Calculated properties

Compound  Symmetry  System  Theory  Remark  Surface formation energy [J m⁻²]
SrCa3Cu4  P3m1  (11-20) surface, 8.3 Å film  HISS  doubtful: it includes the strain energy of another functional's geometry  0.68
Cu2GeSSe2  No. 36  (100) surface, 11.5 Å slab  DFT (PBEsol)  -  0.23
Al3GaBAs5  No. 44  (100) surface, 7.7 Å slab  r2SCAN meta-GGA  -  0.77
ZnHgSeTe  No. 31  (100) surface, 8.5 Å slab  optPBE-vdW  doubtful: it includes the strain energy of another functional's geometry  0.25
Mo3Hf2Si4  No. 14  (010) surface, 13.4 Å slab  PET-OMAD-S (machine-learned potential)  -  2.49
HfGe  Fm-3m  (001) surface, 16.1 Å film  optB88-vdW  -  1.12
NiPtFe  No. 5  (100) surface, 8.5 Å slab  EAM (force field)  -  2.28
InCuAg3  No. 62  (100) surface, 10.5 Å slab  PET-OMAD-S (machine-learned potential)  -  1.22
AlNaSe2  No. 122  (110) surface, 9.4 Å slab  rev-vdW-DF2  doubtful: it includes the strain energy of another functional's geometry  0.51
Ag3Te  No. 139  (100) surface, 8.5 Å slab  DFT (PBEsol)  -  0.64
Ga4N3P  R3m  (11-20) surface, 6.7 Å film  DFT (PBEsol)  -  0.96
Co2CuAs2O8  No. 2  (001) surface, 6.2 Å slab  DFT (PBEsol)  -  0.26
GaScO3  No. 15  (001) surface, 7.9 Å slab  TM  doubtful: it includes the strain energy of another functional's geometry  1.49
Al8Rh  No. 139  (100) surface, 8.4 Å slab  DFT (PBEsol)  -  1.17
Zn2Au2LaMg  No. 164  (10-10) surface, 3.9 Å slab  r2SCAN meta-GGA  -  1.21
IrAuSn4  P4/mmm  (101) surface, 11.3 Å film  HSE06 hybrid DFT  doubtful: it includes the strain energy of another functional's geometry  0.56
Rb2TiF5  Immm  (010) surface, 12.6 Å film  SevenNet-l3i5 (machine-learned potential)  -  0.36
Ni2Pt2Co  No. 160  (11-20) surface, 9.2 Å slab  BEEF-vdW  doubtful: it includes the strain energy of another functional's geometry  1.87
CaNi2Ga  P63/mmc  (10-10) surface, 10.6 Å film  r2SCAN meta-GGA  -  1.72
Sc5Sb4S  No. 139  (100) surface, 8.1 Å slab  PET-MAD-S 1.6 (machine-learned potential)  -  1.04
Ca3In3Sn2  Cmcm  (001) surface, 16.3 Å film  HSE06 hybrid DFT  doubtful: it includes the strain energy of another functional's geometry  0.50
PtSbAs  No. 14  (100) surface, 12.5 Å slab  DFT (PBEsol)  -  0.92
CsClF2  No. 58  (010) surface, 7.6 Å slab  SCAN+rVV10  doubtful: it includes the strain energy of another functional's geometry  0.13
Cu2IrMg4  No. 166  (0001) surface, 21.1 Å slab  r2SCAN meta-GGA  -  0.90